1. HfN (Fm-3m, no. 225), vacancy-assisted Zn migration, on Hf's site, paired with a vacancy of Hf, rich limits set by the pure elements or spontaneous vacancies, ignoring other compounds: RPBE on r2SCAN geometries (remark: the same calculation in r2SCAN missed its lab check; diffusion in real samples may be far faster) activation energy of diffusion with equilibrium vacancies (Hf-rich) 4.18 eV, activation energy of diffusion with equilibrium vacancies (N-rich) 3.42 eV
2. TaN (P-6m2, no. 187), vacancy-assisted Al migration, on Ta's site, paired with a vacancy of Ta, rich limits set by the pure elements or spontaneous vacancies, ignoring other compounds: PBEsol on r2SCAN geometries (remark: the same calculation in r2SCAN missed its lab check; a structure wasn't relaxed in its final electronic state; diffusion in real samples may be far faster) activation energy of diffusion with equilibrium vacancies (Ta-rich) 6.60 eV, activation energy of diffusion with equilibrium vacancies (N-rich) 3.93 eV
3. Mo (Im-3m, no. 229), vacancy-assisted Cu migration, on Mo's site, paired with a vacancy of Mo: r2SCAN meta-GGA (remark: this method missed its lab check on differences between solutes) activation energy of diffusion with equilibrium vacancies 4.22 eV, activation energy of diffusion at a fixed vacancy concentration 1.11 eV
4. NbN (P-6m2, no. 187), vacancy-assisted Ru migration, on N's site, paired with a vacancy of N, rich limits set by the pure elements or spontaneous vacancies, ignoring other compounds: PBEsol on r2SCAN geometries (remark: the same calculation in r2SCAN missed its lab check; may not be converged with the cell's size; a lower path may be missing; diffusion in real samples may be far faster) activation energy of diffusion with equilibrium vacancies (Nb-rich) 3.32 eV, activation energy of diffusion with equilibrium vacancies (N-rich) 5.98 eV
5. MoSi2 (I4/mmm, no. 139), vacancy-assisted Cu migration, on Si's site, paired with a vacancy of Si, rich limits set by the pure elements or spontaneous vacancies, ignoring other compounds: PBEsol on r2SCAN geometries (remark: the same calculation in r2SCAN missed its lab check; may not be converged with the cell's size; a lower, disordered structure isn't counted; diffusion in real samples may be far faster) activation energy of diffusion with equilibrium vacancies (Mo-rich) 2.70 eV, activation energy of diffusion with equilibrium vacancies (Si-rich) 3.61 eV
6. MoP (P-6m2, no. 187), vacancy-assisted Ru migration, on Mo's site, paired with a vacancy of Mo, rich limits set by the pure elements or spontaneous vacancies, ignoring other compounds: r2SCAN meta-GGA (remark: this method missed its lab check; a structure wasn't relaxed in its final electronic state; a saddle isn't fully relaxed; diffusion in real samples may be far faster) activation energy of diffusion with equilibrium vacancies (Mo-rich) 6.02 eV, activation energy of diffusion with equilibrium vacancies (P-rich) 4.60 eV
7. TiSi2 (Fddd, no. 70), migration of the Si vacancy, self-diffusion, axes a < b < c, rich limits set by the pure elements or spontaneous vacancies, ignoring other compounds: RPBE on r2SCAN geometries (remark: the same calculation in r2SCAN missed its lab check; diffusion in real samples may be far faster) activation energy of diffusion with equilibrium vacancies (Ti-rich) 2.00 eV, activation energy of diffusion with equilibrium vacancies (Si-rich) 2.77 eV
8. Ti5Si3 (P63/mcm, no. 193), vacancy-assisted Co migration, on Ti's site, paired with a vacancy of Ti, rich limits set by the pure elements or spontaneous vacancies, ignoring other compounds: RPBE on r2SCAN geometries (remark: the same calculation in r2SCAN missed its lab check; diffusion in real samples may be far faster) activation energy of diffusion with equilibrium vacancies (Ti-rich) 5.06 eV, activation energy of diffusion with equilibrium vacancies (Si-rich) 3.86 eV
9. Ru (P63/mmc, no. 194), vacancy-assisted Hf migration, on Ru's site, paired with a vacancy of Ru: RPBE on r2SCAN geometries (remark: the same calculation in r2SCAN missed its lab check on differences between solutes) activation energy of diffusion with equilibrium vacancies 4.39 eV, activation energy of diffusion at a fixed vacancy concentration 1.74 eV
10. TaSi2 (P6222, no. 180), vacancy-assisted Mg migration, on Si's site, paired with a vacancy of Si, rich limits set by the pure elements or spontaneous vacancies, ignoring other compounds: optB86b-vdW on r2SCAN geometries (remark: the same calculation in r2SCAN missed its lab check; diffusion in real samples may be far faster) activation energy of diffusion with equilibrium vacancies (Ta-rich) 2.10 eV, activation energy of diffusion with equilibrium vacancies (Si-rich) 2.78 eV
11. TiC (Fm-3m), Si migration by the vacancy mechanism, on Ti's site, paired with a vacancy of Ti, rich limits set by the pure elements or spontaneous vacancies, ignoring other compounds: optB86b-vdW on r2SCAN geometries (remark: the same calculation in r2SCAN missed its lab check; an upper bound; a lower path may be missing; diffusion in real samples may be far faster) activation energy of diffusion with equilibrium vacancies (Ti-rich) 9.03 eV, activation energy of diffusion with equilibrium vacancies (C-rich) 8.17 eV
12. Ti2AlC (P63/mmc, no. 194), vacancy-assisted Ag migration, on Al's site, paired with a vacancy of Al: PBEsol on r2SCAN geometries (remark: the same calculation in r2SCAN missed its lab check; diffusion in real samples may be far faster) activation energy of diffusion with equilibrium vacancies (against bulk Al) 3.76 eV
13. RuAl (Pm-3m, no. 221), vacancy-assisted Mn migration, on Al's site, paired with a vacancy of Al, rich limits set by the pure elements or spontaneous vacancies, ignoring other compounds: optB86b-vdW on r2SCAN geometries (remark: the same calculation in r2SCAN missed its lab check; the vacancy wasn't relaxed in its final electronic state; diffusion in real samples may be far faster) activation energy of diffusion with equilibrium vacancies (Ru-rich) 6.42 eV, activation energy of diffusion with equilibrium vacancies (Al-rich) 7.67 eV
14. Nb (Im-3m, no. 229), vacancy-assisted Si migration, on Nb's site, paired with a vacancy of Nb: optB86b-vdW on r2SCAN geometries (remark: the same calculation in r2SCAN missed its lab check on differences between solutes) activation energy of diffusion with equilibrium vacancies 3.20 eV, activation energy of diffusion at a fixed vacancy concentration 0.40 eV
15. W2C (P-31m, no. 162), vacancy-assisted Mo migration, on W's site, paired with a vacancy of W, rich limits set by the pure elements or spontaneous vacancies, ignoring other compounds: r2SCAN meta-GGA (remark: this method missed its lab check; diffusion in real samples may be far faster) activation energy of diffusion with equilibrium vacancies (W-rich) 4.14 eV, activation energy of diffusion with equilibrium vacancies (C-rich) 4.10 eV
16. WC (P-6m2, no. 187), vacancy-assisted Mo migration, on W's site, paired with a vacancy of W, rich limits set by the pure elements or spontaneous vacancies, ignoring other compounds: optB86b-vdW on r2SCAN geometries (remark: the same calculation in r2SCAN missed its lab check; diffusion in real samples may be far faster) activation energy of diffusion with equilibrium vacancies (W-rich) 10.45 eV, activation energy of diffusion with equilibrium vacancies (C-rich) 9.95 eV
17. ZrB2 (P6/mmm), Co migration by the vacancy mechanism, on Zr's site, paired with a vacancy of Zr, rich limits set by the pure elements or spontaneous vacancies, ignoring other compounds: optB86b-vdW on r2SCAN geometries (remark: the same calculation in r2SCAN missed its lab check; may not be converged with the cell's size; an upper bound; a lower path may be missing; diffusion in real samples may be far faster) activation energy of diffusion with equilibrium vacancies (Zr-rich) 9.62 eV, activation energy of diffusion with equilibrium vacancies (B-rich) 6.46 eV
18. MoN (Pnma), Ru migration by the vacancy mechanism, on Mo's site, paired with a vacancy of Mo, axes b < c < a, rich limits set by the pure elements or spontaneous vacancies, ignoring other compounds: r2SCAN meta-GGA (remark: this method missed its lab check; the perfect host can distort, which makes this less sure; a lower path may be missing; diffusion in real samples may be far faster) activation energy of diffusion with equilibrium vacancies (Mo-rich) 3.43 eV, activation energy of diffusion with equilibrium vacancies (N-rich) 2.40 eV
19. NbC (Fm-3m, no. 225), vacancy-assisted W migration, on Nb's site, paired with a vacancy of Nb, rich limits set by the pure elements or spontaneous vacancies, ignoring other compounds: optB86b-vdW on r2SCAN geometries (remark: the same calculation in r2SCAN missed its lab check; diffusion in real samples may be far faster) activation energy of diffusion with equilibrium vacancies (Nb-rich) 8.13 eV, activation energy of diffusion with equilibrium vacancies (C-rich) 8.01 eV
20. TiB2 (P6/mmm), Ni migration by the vacancy mechanism, on Ti's site, paired with a vacancy of Ti, rich limits set by the pure elements or spontaneous vacancies, ignoring other compounds: RPBE on r2SCAN geometries (remark: the same calculation in r2SCAN missed its lab check; may not be converged with the cell's size; an upper bound; diffusion in real samples may be far faster) activation energy of diffusion with equilibrium vacancies (Ti-rich) 9.38 eV, activation energy of diffusion with equilibrium vacancies (B-rich) 6.27 eV
21. CuAl2 (I4/mcm), Au migration by the vacancy mechanism, on Al's site, paired with a vacancy of Al, rich limits set by the pure elements or spontaneous vacancies, ignoring other compounds: RPBE on r2SCAN geometries (remark: the same calculation in r2SCAN missed its lab check; an upper bound; diffusion in real samples may be far faster) activation energy of diffusion with equilibrium vacancies (Cu-rich) 1.34 eV, activation energy of diffusion with equilibrium vacancies (Al-rich) 1.56 eV
22. IrO2 (P42/mnm, no. 136), vacancy-assisted W migration, on Ir's site, paired with a vacancy of Ir, rich limits set by the pure elements or spontaneous vacancies, ignoring other compounds: RPBE on r2SCAN geometries (remark: the same calculation in r2SCAN missed its lab check; a lower path may be missing; diffusion in real samples may be far faster) activation energy of diffusion with equilibrium vacancies (Ir-rich) 5.44 eV, activation energy of diffusion with equilibrium vacancies (O-rich) 3.62 eV
23. WSi2 (I4/mmm, no. 139), migration of the Si vacancy, self-diffusion, rich limits set by the pure elements or spontaneous vacancies, ignoring other compounds: r2SCAN meta-GGA (remark: this method missed its lab check; may not be converged with the cell's size; diffusion in real samples may be far faster) activation energy of diffusion with equilibrium vacancies (W-rich) 2.23 eV, activation energy of diffusion with equilibrium vacancies (Si-rich) 2.70 eV
24. VN (P-6m2), Ru migration by the vacancy mechanism, on N's site, paired with a vacancy of N, rich limits set by the pure elements or spontaneous vacancies, ignoring other compounds: PBEsol on r2SCAN geometries (remark: the same calculation in r2SCAN missed its lab check; an upper bound; a lower path may be missing; diffusion in real samples may be far faster) activation energy of diffusion with equilibrium vacancies (V-rich) 3.27 eV, activation energy of diffusion with equilibrium vacancies (N-rich) 6.02 eV
25. V2N (P-31m, no. 162), vacancy-assisted Co migration, on V's site, paired with a vacancy of V, rich limits set by the pure elements or spontaneous vacancies, ignoring other compounds: PBEsol on r2SCAN geometries (remark: the same calculation in r2SCAN missed its lab check; a lower path may be missing; diffusion in real samples may be far faster) activation energy of diffusion with equilibrium vacancies (V-rich) 5.26 eV, activation energy of diffusion with equilibrium vacancies (N-rich) 3.58 eV
26. NiAl (Pm-3m, no. 221), vacancy-assisted Ti migration, on Al's site, paired with a vacancy of Al, rich limits set by the pure elements or spontaneous vacancies, ignoring other compounds: r2SCAN meta-GGA (remark: this method missed its lab check; an upper bound; diffusion in real samples may be far faster) activation energy of diffusion with equilibrium vacancies (Ni-rich) 2.90 eV, activation energy of diffusion with equilibrium vacancies (Al-rich) 3.96 eV
27. TiN (Fm-3m), Ru migration by the vacancy mechanism, on Ti's site, paired with a vacancy of Ti, rich limits set by the pure elements or spontaneous vacancies, ignoring other compounds: RPBE on r2SCAN geometries (remark: the same calculation in r2SCAN missed its lab check; diffusion in real samples may be far faster) activation energy of diffusion with equilibrium vacancies (Ti-rich) 4.75 eV, activation energy of diffusion with equilibrium vacancies (N-rich) 2.99 eV
28. TiAlN2 (I41/amd, no. 141), Sn–vacancy pair moving on the N sublattice, an ordered alloy: PBEsol on r2SCAN geometries (remark: the same calculation in r2SCAN missed its lab check; diffusion in real samples may be far faster) activation energy of diffusion with equilibrium vacancies (against N2) 5.96 eV
29. TiAl3 (I4/mmm, no. 139), vacancy-assisted Ag migration, on Al's site, paired with a vacancy of Al, rich limits set by the pure elements or spontaneous vacancies, ignoring other compounds: RPBE on r2SCAN geometries (remark: the same calculation in r2SCAN missed its lab check; diffusion in real samples may be far faster) activation energy of diffusion with equilibrium vacancies (Ti-rich) 2.55 eV, activation energy of diffusion with equilibrium vacancies (Al-rich) 3.07 eV
30. MoC (P-6m2, no. 187), vacancy-assisted Ru migration, on C's site, paired with a vacancy of C, rich limits set by the pure elements or spontaneous vacancies, ignoring other compounds: PBEsol on r2SCAN geometries (remark: the same calculation in r2SCAN missed its lab check; may not be converged with the cell's size; an upper bound; diffusion in real samples may be far faster) activation energy of diffusion with equilibrium vacancies (Mo-rich) 3.22 eV, activation energy of diffusion with equilibrium vacancies (C-rich) 3.67 eV
31. Cu (Fm-3m, no. 225), vacancy-assisted Al migration, on Cu's site, paired with a vacancy of Cu: PBEsol on r2SCAN geometries (remark: the same calculation in r2SCAN missed its lab check on differences between solutes) activation energy of diffusion with equilibrium vacancies 1.95 eV, activation energy of diffusion at a fixed vacancy concentration 0.70 eV
32. Nb2N (P-31m, no. 162), vacancy-assisted Ru migration, on Nb's site, paired with a vacancy of Nb, rich limits set by the pure elements or spontaneous vacancies, ignoring other compounds: optB86b-vdW on r2SCAN geometries (remark: the same calculation in r2SCAN missed its lab check; a structure wasn't relaxed in its final electronic state; diffusion in real samples may be far faster) activation energy of diffusion with equilibrium vacancies (Nb-rich) 5.57 eV, activation energy of diffusion with equilibrium vacancies (N-rich) 3.99 eV